{"formula": "tetragonal ordered Ba0.75Ca0.25ZrO3", "sg": "P-42m", "xc": "rigid-ion Morse (force field)", "remark": "doubtful: the cell and its end members may not have kept one structure", "energy of mixing from BaZrO3 and CaZrO3 in the I4/mcm structure [meV/atom]": 22.98}